- MoReO6 (space group Pn-3): r²SCAN+U atomic volume 13 A^3/atom
- Mn16Nb7Sn8Ta (space group Fm-3m, no. 225): r²SCAN atomic volume 17 A^3/atom